Computed values

W2C (space group P-31m, No. 162), dissolved Li, rich limits set by the pure elements or spontaneous vacancies, ignoring other compounds / RPBE on r²SCAN geometries (remark: the same calculation in r2SCAN missed its lab check) / W-rich equilibrium activation enthalpy of diffusion via V_W, with its most stable site as the zero of energy: 4.35 eV / C-rich equilibrium activation enthalpy of diffusion via V_W, with its most stable site as the zero of energy: 4.30 eV